Calculated properties

[DFT-r2SCAN] Cu-doped Ir Σ5 (310)[001] symmetric tilt grain boundary (fcc), most compressed Ir substitutional site, solute coverage 1/0.94 nm⁻² (remark: this method missed its lab check): energy of the segregated solute minus that of the solute on a substitutional site in bulk Ir = 0.14 eV